Sc6Se2S (space group P21/c)
functional: r2SCAN meta-GGA
ρph(300 K) along the best-conducting direction (r2SCAN): 132.16 μΩ-cm